Simulation summary

According to BEEF-vdW on rev-vdW-DF2 geometries, an ordered monolayer of the thiol C6HF5S (R-SH → RS* + H*, R = pentafluorophenyl, H* on a surface anion) on uncoated rutile-phase TiO<sub>2</sub>(110) (remark: this kind of calculation missed its lab check; sensitive to the slab's thickness; at one density or more, not every molecule is bonded to the surface; at one density or more, protons moved, so the layer isn't quite the equation's product) has a grafting density giving the lowest per-molecule energy (of 2.09, 2.61 and 3.49) of 2.09 molecules/nm².

At the LDA level, polar orthorhombic (Pca21) HfO2 with Si on 6.25% of the cation sites and Ti on 6.25% of the cation sites (stress-free, one quasi-random Hf28Si2Ti2O64 cell, single domain, axis 1 the long one and 3 along the polarization as counted from fluorite) (remark: not checked against measurements; the polar phase is strongly distorted; uncertain, as one strain is very soft) shows a d<sub>33</sub> of -7.5 pm/V, a d<sub>31</sub> of -12.4 pm/V, a d<sub>32</sub> of 2.7 pm/V, a d<sub>15</sub> of -16.6 pm/V and a d<sub>24</sub> of 23.4 pm/V.

According to r2SCAN+rVV10//rev-vdW-DF2, Zn(C<sub>2</sub>H<sub>5</sub>)<sub>2</sub> adsorbed on the (0001) surface of ruthenium precovered with 1.3 hfac per nm² (1.59 nm² cell, hfac: hexafluoroacetylacetonate) (remark: the same calculation in rev-vdW-DF2 missed its lab check on clean surfaces; an adsorbed state may be short-lived; it may split as it lands) has an adsorption energy ΔE<sub>ads</sub> (exothermic negative) of -0.65 eV.

At the RPBE//rev-vdW-DF2 level, SiH<sub>3</sub>CH<sub>3</sub>* dissociation to CH<sub>3</sub>* and SiH<sub>3</sub>* on the Si-terminated NbSi<sub>2</sub>(10-12) surface at a precoverage of 16.9 Nb nm⁻² (periodic surface cell of 1.53 square nanometres) (remark: the surface itself rearranges; the layer rearranges into a lower form than its reference; an adsorbed state may be short-lived; the layer is metastable; only an estimate, as no saddle converged) shows an E<sub>TS</sub> − E(separately adsorbed products) of 0.83 eV.

According to HSE06, interstitial Ge near the interface of HfO2/SiO2 on Si0.75Ge0.25(001) strained to Si (0.3 Å into the Si0.75Ge0.25 from interface 4, the lower (001) face of Si0.75Ge0.25 against SiO2, bonded to 3 Ge + 2 Si at charge +2, bonded to 1 Ge + 1 H + 1 Si at charge -1) (remark: one site in one model; one charge is only metastable; the defect moves or rebonds away from this site; this method missed its lab check) has a thermodynamic charge transition level ε(0/-1) referenced to the Si<sub>0.75</sub>Ge<sub>0.25</sub> valence band maximum of 1.45 eV, a thermodynamic transition level (0/-1), energy below the conduction band edge of Si<sub>0.75</sub>Ge<sub>0.25</sub> of -0.54 eV, a Fermi level above the amorphous HfO<sub>2</sub> VBM at which charge states 0 and -1 have equal formation energy of 4.95 eV, an energy from the 0/-1 transition level up to the amorphous HfO<sub>2</sub> CBM of 0.60 eV, a Fermi level above the amorphous SiO<sub>2</sub> VBM at which charge states 0 and -1 have equal formation energy of 5.52 eV and an energy from the 0/-1 transition level up to the amorphous SiO<sub>2</sub> CBM of 1.95 eV.

At the RPBE//r2SCAN+rVV10 level, the etch step (*Si)(*SiF)SiF2 + HCl(g) → (*Si)SiClF2 + *SiHF (HCl breaking the Si-Si chain bond; once the site has reacted with 1 F2) on fluorine-terminated silicon (110) with one Si-F bond per top-layer atom (lateral cell size: 1.25 nm²) (remark: not checked against measurements) shows an adsorption energy of the pre-reaction complex (negative if exothermic) of 0.09 eV and a ΔE<sub>rxn</sub> from isolated reactants to product of 0.53 eV.

At the ωB97M-V/SMD//B3LYP-D4 level, the oxidation by aqueous peracetic acid plus HF of the Si-Si back bond of Si(OH)F-Si on an edge of an H-capped Si10 cluster ((100) model) (multi-step oxidation pathway, 3 extra explicit waters, 1 mol L⁻¹ pre-associated etchant) (remark: this method missed its lab check) shows an electronic energy of the post-reaction complex with respect to the separated reactants of -580.5 kJ mol⁻¹.

According to transition-state theory with Eckart tunneling on r2SCAN-D4//ωB97X-D3(BJ), the gas-phase protolysis GeCl4 + (CH3)2NNH2 → GeCl3NHN(CH3)2 + HCl (remark: the same calculation in ωB97M-V missed its lab check on rates) has a log₁₀ of the rate coefficient in cm³ molecule⁻¹ s⁻¹ at 100 °C in the high-pressure limit of -22.1, a log₁₀ of the rate coefficient in cm³ molecule⁻¹ s⁻¹ at 200 °C in the high-pressure limit of -20.6, a log₁₀ of the rate coefficient in cm³ molecule⁻¹ s⁻¹ at 300 °C in the high-pressure limit of -19.6 and a log₁₀ of the rate coefficient in cm³ molecule⁻¹ s⁻¹ at 400 °C in the high-pressure limit of -18.9.

According to r2SCAN, N on O's site next to N on O's site in HfO2 (Pca21) (charge +1, at a 3-fold site of O, C1 symmetry, local vibrational mode: the only one, mainly a stretch of N-N) (remark: its lab check passed, but had no case like this) has a harmonic wavenumber shift Δν for double ¹⁵N-for-¹⁴N substitution of the defect's two nitrogen atoms of -36.4 cm-1.

According to r2SCAN ΔSCF on r2SCAN+rVV10 geometries, a surface Cu atom (bonded to H and 9 Cu, and to N of the adsorbate; 0.2 Å above the adsorbate-free surface's top heavy atom) beside the adsorbed product of the step N2H4 → NHNH2* + H* (N2H4 dissociates at a bond to H) on Cu(111) (clean surface) (surface coverage 1.14 nm⁻²) (remark: the product may have lower forms) has a Cu 2p3/2 core-level binding energy relative to E<sub>F</sub> (calibrated against one experimental peak) of 932.56 eV, an E<sub>B</sub>(Cu 2p3/2) − E<sub>B</sub>(substrate Cu 2p3/2) of -0.25 eV, an initial-state Cu 2p3/2 chemical shift referenced to the substrate signal of -0.09 eV and a final-state term of ΔE<sub>B</sub>(Cu 2p3/2) relative to the substrate peak of -0.16 eV.

At the r2SCAN+rVV10 level, WSe<sub>2</sub> multilayer (6 layers, AbA/BcB/AbA/BcB/CaC/AbA stacking, bottom to top) (bottom-up stacking notation, uppercase anions) (remark: not checked against measurements) shows a share of the VBM partial charge density in layer 6 from the bottom of 14 %, a CB edge position (0.56 of the way from the zone centre to K) vs. top vacuum level of -3.932 eV, a proportion of the conduction-band-edge state localised in layer 1 from the bottom of 9 %, a proportion of the conduction-band-edge state localised in layer 2 from the bottom of 22 %, a proportion of the conduction-band-edge state localised in layer 3 from the bottom of 37 % and a proportion of the conduction-band-edge state localised in layer 4 from the bottom of 23 %.

At the harmonic transition-state theory on optB88-vdW//rev-vdW-DF2 level, CH<sub>3</sub>CH(CH<sub>3</sub>)OH* dissociating into CH<sub>3</sub>CH(CH<sub>2</sub>)OH* and H* on Mo (110) precovered with 1.1 methylbenzene per square nanometre (periodic surface cell of 1.75 square nanometres) (remark: the same calculation in rev-vdW-DF2 missed its lab check on clean surfaces' barriers; may be too fast, as any rise to the separated fragments isn't counted) shows a log10 of the forward rate coefficient in s⁻¹ at 200 °C of 4.9, a log10 of the forward rate coefficient in s⁻¹ at 300 °C of 6.2 and a log10 of the forward rate coefficient in s⁻¹ at 400 °C of 7.1.

According to DD-PBE0 on HSE06 geometries, K on the Zn site in B4 OZn (charge 0, spin 1/2, about Cs symmetry, nucleus: Zn with 4 O at 1.95 to 1.98 Å, 3.32 Å from the atom with the most spin) (remark: the isotropic part lacks core polarization) has an isotropic part of the zinc-67 hyperfine coupling of -2.48 MHz and a ⁶⁷Zn dipolar hyperfine coupling T (A∥ = a<sub>iso</sub> + 2T) of 0.10 MHz.

At the r2SCAN level, the B–Ti complex (B<sub>Si</sub>–Ti<sub>Hf</sub>) in hafnon (HfO<sub>4</sub>Si) (net charge -1 e) shows a mean QTAIM charge q(O) of 2 atoms 4.4 Å from the centre of the defect of -1.48 e, a mean QTAIM charge q(Hf) of 2 atoms 4.6 Å from the centre of the defect of 2.73 e and a Bader charge on a single Si atom at 4.7 Å from the defect centre of 3.19 e.

At the r2SCAN level, an O atom (bonded to 3 In and 1 Zn; 3.04 Å from the defect) at an O vacancy with one H 2.8 Å away (charge -1; as H on metal; the missing O was bonded to 3 In; the metals nearest to the vacant site are In at 1.4 Å, Zn at 2.0 Å, Zn at 2.4 Å, In at 2.5 Å and Zn at 3.2 Å) in amorphous In-Zn oxide (In:Zn = 2:1) (remark: not checked against measurements; a learned potential made the glass; the structure isn't a minimum in HSE06; it may ionize in a larger cell; metals trap two of the electrons, and in HSE06 such forms are almost never as stable as charge +1; without the cell's charged background, about 0.2 eV higher per unit of positive charge; with the core hole its sign may differ) shows an initial-state oxygen 1s core-electron binding energy minus its mean value in the film without defects of 0.30 eV and an initial-state contribution to the O 1s binding energy shift, referenced to the same atom with no defect present of 0.03 eV.

According to PBEsol on r2SCAN geometries, Li on the Au site in Al<sub>2</sub>Au (Fm-3m, cubic) (remark: not checked against measurements) has a Li impurity formation energy, referenced to bulk Li and bulk Au of 2.37 eV.